Simulation summary

compound & system & method & remark & Mo Bader charge (ground state) [e] & q_Bader(Mo) with the core hole (hole charge included) [e] \\
\hline
adsorbate-free Mo(110) & surface Mo atom (bonded to 2 H and 10 Mo, and to S of the adsorbate; 0.1 Å above the adsorbate-free surface's top heavy atom) beside reacted H2S (split into S (on Mo) and 2 × H (on Mo)), coverage = 0.89/nm2 & r²SCAN on r²SCAN+rVV10 geometries & other products may be lower & 0.42 & -0.03 \\